Simulation summary

PdSi₂P₃ [#44], neutral vacancy on the P sublattice (next to 1 Pd and 3 Si), 30-atom supercell
functional: optB88-vdW
remark: doubtful: the average over energy may be far from the value at the Fermi level itself, and can even change the other way
density of electronic states g(E) within roughly 0.4 eV on either side of the Fermi level: 0.235 states/eV per atom

BiBa₂ [#139], Sn incorporated on the Bi sublattice, 10% Sn substitution
functional: r2SCAN meta-GGA
density of electronic states g(E) within roughly 0.4 eV on either side of the Fermi level: 0.449 states/eV per atom

Mn₃Cr₂V [#123], W incorporated on the Cr sublattice, substitution level 1/8
functional: DFT-LDA
density of electronic states g(E) within roughly 0.4 eV on either side of the Fermi level: 1.384 states/eV per atom

Zn₃Au₄Sc [#123]
functional: HSE06 hybrid DFT
density of electronic states g(E) within roughly 0.4 eV on either side of the Fermi level: 0.296 states/eV per atom

manganese distannide [#140], Ca incorporated on the Mn sublattice, 12.5% Ca substitution
functional: DFT (PBEsol)
density of electronic states g(E) within roughly 0.4 eV on either side of the Fermi level: 0.623 states/eV per atom
electron spin polarization in an energy window around EF: -17.38 %
total spin moment per cell: 15.13 μ_B
largest on-site spin moment: 3.011 μ_B

PdNbSi [#62], Pb incorporated on the Nb sublattice, 25% Pb substitution
functional: rVV10
density of electronic states g(E) within roughly 0.4 eV on either side of the Fermi level: 0.549 states/eV per atom

SnTiZr₂S₈ [#10]
functional: rVV10
density of electronic states g(E) within roughly 0.4 eV on either side of the Fermi level: 0.163 states/eV per atom

Ga₂Rh₃Ca [#191], neutral vacancy on the Ga sublattice, 36-atom supercell
functional: HSE06 hybrid DFT
density of electronic states g(E) within roughly 0.4 eV on either side of the Fermi level: 0.412 states/eV per atom

silver gallium telluride [#160], S incorporated on the Te sublattice (next to 1 Ag and 3 Ga), substitution level 1/14
functional: revTPSS
density of electronic states g(E) within roughly 0.4 eV on either side of the Fermi level: 0.282 states/eV per atom

Sr2Ni2S5O [Amm2]
functional: DFT (PBEsol)
density of electronic states g(E) within roughly 0.4 eV on either side of the Fermi level: 0.503 states/eV per atom
ω_max(Γ) of the simulation cell: 517.1 cm⁻¹

GeSi₆C₆Sn [#8], neutral vacancy on the Si sublattice (site 4 of 6), 42-atom supercell
functional: OFR2
density of electronic states g(E) within roughly 0.4 eV on either side of the Fermi level: 0.185 states/eV per atom

Ga₂IrSr₂ [#12], neutral vacancy on the Sr sublattice (next to 5 Ga and 3 Ir), 30-atom supercell
functional: HSE12s
density of electronic states g(E) within roughly 0.4 eV on either side of the Fermi level: 0.562 states/eV per atom

ZnPdY [#157], Ga incorporated on the Zn sublattice, substitution level 1/9
functional: HSE06 hybrid DFT
density of electronic states g(E) within roughly 0.4 eV on either side of the Fermi level: 0.544 states/eV per atom

Mg₉Si₅ [#176], Bi incorporated on the Mg sublattice (11-fold site), substitution level 1/18
functional: r2SCAN meta-GGA
density of electronic states g(E) within roughly 0.4 eV on either side of the Fermi level: 0.154 states/eV per atom

NbIrCu4 [F-43m], Zn substituting for Cu, 1 in 16
functional: HISS
density of electronic states g(E) within roughly 0.4 eV on either side of the Fermi level: 0.274 states/eV per atom

CaSr₅ [#189]
functional: BEEF-vdW
density of electronic states g(E) within roughly 0.4 eV on either side of the Fermi level: 1.638 states/eV per atom